DFT results

We ran r2SCAN meta-GGA on Sc2Fe3Si (scandium iron silicide) (P6_3/mmc) and found that its compression modulus is 126 GPa.